DFT results

Within PBEsol, WGeSi (I4mm) is found to have a density of electronic states g(E) within roughly 0.2 eV on either side of the Fermi level of 0.159 states/eV per atom and an average vF of 4.942 10⁵ m/s.
Within SevenNet-l3i5 (machine-learned potential), TiNbO₄ (titanium niobium oxide) (Pmn2₁) (remark: without LO-TO splitting) is found to have a highest-frequency Γ mode without LO–TO splitting of 605 cm⁻¹.
intermetallic RhCu (Pm-3m) was studied in PBE, where its B0 equals 184 GPa.
ordered In₀.₅Ga₀.₅S (P-6m2) was studied in PBE+D4, where its minimum optical phonon frequency ω_min at the Γ point (imaginary modes negative) equals 43.27 cm⁻¹.